Calculated properties

tetragonal NbGa$_{3}$ (space group I4/mmm, tetragonal)
functional: PBEsol
remark: without LO-TO splitting
highest-frequency Γ mode without LO–TO splitting: 251 cm^-1

monoclinic ZrW$_{2}$Mo (space group P2/m, monoclinic)
functional: PBE
remark: without LO-TO splitting
highest-frequency Γ mode without LO–TO splitting: 254 cm^-1